Calculations on the reaction O-Si(SiCl3)Cl2* + N2H4 → O-Si(SiCl3)Cl(NHNH2)* + HCl (co-reactant's ligand exchange; following O-H* + Si2Cl6 → O-Si(SiCl3)Cl2* + HCl; the grafted Si is bonded to one O of the surface; SiCl3 = trichlorosilyl) on SiO₂(101) (α-cristobalite, 4.9 single silanols/nm²) (simulation box cross-sectional area: 1.63 nm2) with r²SCAN+rVV10 (remark: not checked against measurements) yield an E(pre-reaction complex) − E(surface) − E(gas-phase reactant) of -1.07 eV, a ΔE_rxn (separated reactants → separated products) of 0.02 eV, a reaction energy from separated reactants to separated products at the most favorable site found of -0.08 eV, a reaction energy ΔE from non-interacting reactants to adsorbed products, desorption not included of -0.39 eV and an energy cost of releasing the product molecule from the surface into the gas phase of 0.41 eV.